{"compound": "ordered Cd0.375Zn0.625S0.5Se0.5", "space_group": "P3m1, #156", "system": "at a pressure of 6 GPa", "method": "hybrid DFT (HSE06)", "lattice constant a [Å]": 3.918, "lattice constant c [Å]": 26.12, "density [g/cm³]": 5.299, "mean distance to the nearest neighbour [Å]": 2.381, "shortest distance from Zn to its first shell of neighbours [Å]": 2.281, "longest distance from Zn to its first shell of neighbours [Å]": 2.405}